Calculated properties

We ran r2SCAN meta-GGA on the (100) surface of B<sub>4</sub>MnVW<sub>2</sub> [Pmm2, No. 25] (VWB<sub>2</sub> termination above WMnB<sub>2</sub>) and found that its vacuum work function is 4.4 eV. When the (0001) surface of CaIr<sub>2</sub>P<sub>2</sub> [P3<sub>2</sub>21, No. 154] (a half-occupied layer of Ir termination above P) is calculated with r2SCAN meta-GGA, the vacuum work function is 4.2 eV.